Simulation summary

Ca2Pd6Sb3 (P-62m, no. 189)
functional: r²SCAN
Sb quadrupolar coupling magnitude: 34.5 MHz
position of the highest-frequency peak in the antimony NQR spectrum: 10.1 MHz